Computed values

We ran r2SCAN50 on the point defect Si_Al in hexagonal SrAl2P2 (space group P6_3/mmc) (1 in every 12 substituted) (remark: doubtful) and found that its calculated widest DOS gap near the Fermi level EF is 0.611 eV, its total spin magnetic moment of the cell is 0.500 μ_B and its maximum local spin moment is 0.024 μ_B.
When a 2D form of trigonal YSiTe3 (space group P-31m) (3 monolayers) is calculated with r2SCAN+D3(BJ), the cleavage energy is 0.27 J/m².
We ran PBEsol on Ag substituting for Mg (next to 3 Mg, 3 Sn and 8 Y) in Mg3Y4Sn (space group R-3m) (1 in 12) and found that its density of states N(E) averaged over approximately EF ± 0.4 eV is 0.826 states/eV per atom.
When triclinic Rb3KCl8 (space group P1) is calculated with PET-MAD-S 1.6 (machine-learned potential), the ΔEf is -1.54 eV atom⁻¹.